DFT-PBEsol run on BaMg7O8 (P-6m2) (remark: doubtful: the cell and its end members may not have kept one structure) finished: enthalpy of mixing ΔH_mix from the P63/mmc end members BaO and MgO = 222.1 meV atom⁻¹